Calculated properties

We ran HSE on Ni2 Pd1 Sn1 (space group P4/mmm, tetragonal) (remark: doubtful: it includes the strain energy of another functional's geometry) and found that its ΔH_f is -0.3 eV per atom. We ran r²SCAN on CuAu-type NbIr and found that its Debye temperature from elastic constants is 359.2 K. We ran LDA on Cd1 In1 P1 S1 (space group R3m, rhombohedral) and found that its ΔH_f is -0.5 eV per atom. When Al5 Cu3 (space group Pmmm, orthorhombic) is calculated with HSE, the computed electronic band gap is 0.0 eV. We ran PET-OMat-S (machine-learned potential) on Fe3 Mn2 Pt3 (space group R3̄m, rhombohedral) (remark: not the ground state) and found that its Hill shear modulus is 61.05 GPa, its Young's modulus (Voigt–Reuss–Hill average) is 161.5 GPa, its C11 is 253.2 GPa, its C12 is 101.1 GPa, its C13 is 86.78 GPa and its C33 is 313.6 GPa. When Au1 Co1 Na2 O4 (space group Pm, monoclinic) (-1% isotropic strain within the (100) plane) is calculated with HSE, the computed electronic band gap is 3.6 eV. When Ag1 Ni2 S4 V1 (space group P4̄2m, tetragonal) (+2% isotropic strain within the (001) plane) is calculated with r²SCAN, the net magnetization is 0.2 Bohr magnetons per atom. We ran vdW-DF2 on Al1 Fe2 Ge1 (space group Pmmm, orthorhombic) (33% unlike-species pairs, P4/mmm ordering) and found that its net magnetization is 0.0 Bohr magnetons per atom. We ran HSE on In1 Sc1 Y1 Zn1 (space group P4̄3m, cubic) and found that its density of states within about 0.4 eV of the Fermi energy is 0.484 states/eV per atom. We ran HSE on CsTaAs2O8 (space group C2/m) (+1% biaxial strain in the (010) plane, other dimensions held) and found that its computed electronic band gap is 5.1 eV. We ran r²SCAN on RaCd2P2 (space group P-3m1) and found that its cell length a is 4.456 Å, its unit-cell parameter c is 7.800 Å, its theoretical density is 6.350 g cm⁻³ and its average nearest-neighbor distance is 2.816 Å. We ran BEEF-vdW on Au1 Bi4 Cu1 In2 (space group P3m1, trigonal) and found that its cell volume per atom is 30 Å³/atom. We ran HSE on Br2 Cl4 Rb2 Te1 (space group I4/mmm, tetragonal) (uniaxially strained by -1.6% along [110]) and found that its computed E_g^dir is 3.326 eV and its harmonic mean of the directional hole effective masses is 1.426 m0. When Mg1 O1 Sr3 (space group Pm3̄m, cubic) is calculated with PET-OMat-S (machine-learned potential), the Hill shear modulus is 14.59 GPa, the Young's modulus (Voigt–Reuss–Hill average) is 38.07 GPa, the C11 is 40.44 GPa, the C12 is 28.48 GPa, the C44 is 26.10 GPa and the VRH Poisson's ratio is 0.305. We ran PET-OMat-S (machine-learned potential) on Fe5Si (space group Cmmm) and found that its ΔH_f is -0.2 eV per atom. When palladium monotelluride (space group Fm3̄m, cubic) (+1% isotropic strain within the (001) plane) is calculated with PET-OMat-S (machine-learned potential), the ΔE vs. the undeformed cell is 2.846 meV per atom and the avg. in-plane stress (+ = tension) is 1.942 GPa. When Ga2 Se1 Te1 (space group P6₃mc, hexagonal) (-1.6% isotropic strain within the (0001) plane) is calculated with r2SCAN+D3(BJ), the strain perpendicular to the (0001) plane is 0.805 %. We ran GGA-PBEsol on Ba1 La2 Nb2 O9 (space group I4/mmm, tetragonal) (uniaxially strained by +1% along [100]) and found that its electron effective mass m* is 0.42 m0. We ran r²SCAN on Cu6 Ge1 (space group R3̄m, rhombohedral) and found that its computed electronic band gap is 0.0 eV. We ran HSE on Cu1 Fe1 Sn1 (space group Cmcm, orthorhombic) and found that its ΔH_f is 0.1 eV per atom. When Cd1 Hg5 S2 Te4 (space group P3m1, trigonal) is calculated with r²SCAN, the softest optical mode frequency at q = 0 (negative if unstable) is 13.12 cm⁻¹. We ran GGA-PBEsol on Fe1 Mo1 V6 (space group Cmmm, orthorhombic) and found that its ΔH_f is -0.1 eV per atom. We ran GGA-PBEsol on Br6 K2 V1 (space group Fm3̄m, cubic) (AFM stacking of FM (001) layers) and found that its maximum spin magnetic moment on a single atom is 1.026 Bohr magnetons and its energy difference E − E_FM (reference initialized as FM) is 44.11 meV per V atom. We ran r2SCAN+D3(BJ) on S3 Te1 Ti2 (space group P3m1, trigonal) (under 4 GPa pressure) and found that its volume change is -8.094 %. We ran GGA-PBEsol on Ni3 Sb1 Sr4 (space group Pmm2, orthorhombic) and found that its ΔH_f is -0.2 eV per atom. When tungsten digermanide (space group I4/mmm, tetragonal) (+2.4% biaxial (110) strain at constant perpendicular cell length) is calculated with MS-PBEl, the computed electronic band gap is 0.0 eV. We ran GGA-PBEsol on Cs2MgCoAg2S4 (space group C222) (remark: doubtful) and found that its harmonic mean of the directional hole effective masses is 3.129 m0. We ran GGA-PBEsol on CuMoO4-III (space group P-1) (-1% biaxial strain in the (001) plane) and found that its net magnetization is 0.0 Bohr magnetons per atom. We ran HSE on Cl1 Co1 Te1 (space group P1̄, triclinic) (with the lattice vectors of CoSeCl) and found that its computed E_g^dir is 1.980 eV. We ran HSE on Al4 Ga1 N5 (space group I4̄, tetragonal) (uniaxially strained by +3% along [110]) and found that its computed electronic band gap is 4.4 eV. We ran HSE06+D3 on H16 O4 P2 Sn6 (space group P1̄, triclinic) (+1.5% isotropic strain within the (100) plane) and found that its distance from Sn to its farthest first-shell neighbor is 1.714 Å and its strain perpendicular to the (100) plane is -1.743 %. When MnAuNiAl (space group Pmmm) is calculated with LDA (remark: not the ground state), the bulk modulus K is 186 GPa.